Computed values

When Rh at the Cd position (Rh_{Cd}) in greenockite (cadmium(II) sulfide) is calculated with HSE06, the lowest stable net charge is 0.00 e.